Computed values

r2SCAN meta-GGA gives RuCuAl2 in P4/mmm, tetragonal an electron-phonon resistivity at 300 K of 9 uOhm cm.
PET-MAD-S 1.6 (machine-learned potential) gives MgZnO2 in P4/mmm, tetragonal (+2.4% (110) biaxial strain) an energy relative to the unstrained structure of 8.896 meV per atom and an avg. in-plane stress (+ = tension) of 5.865 GPa.
DFT (PBEsol) predicts that TaRu2Ga in Fm-3m (on the lattice of TaNi2Ga) has an average nearest-neighbor distance of 2.558 angstrom and a mean Ru-site bond distance (CN = 8) of 2.558 angstrom.
PET-OMAD-S (machine-learned potential) predicts that Ga2AlAs3 in P3m1, trigonal (remark: without LO-TO splitting) has an ω_max(Γ) of 355 cm⁻¹.